Simulation summary

OH-terminated a-InGaZnO4, reconstructed, then dosed with HCl at 3.4 nm⁻², recoil ejection of ZnCl from the surface, center-of-mass impulse on ZnCl along the outward normal, with its Zn atom 1.08 Å below the highest atom and 2 Zn-O bonds to the substrate, cell area 1.16 nm², T = 0 K | r²SCAN molecular dynamics (remark: not checked against measurements; may be off, as the trajectory didn't conserve energy well; a learned potential made the glass) | kinetic energy left in the outward centre-of-mass motion of ZnCl(OH) once free of the surface, estimated for a recoil of 5.227 eV: 0.23 eV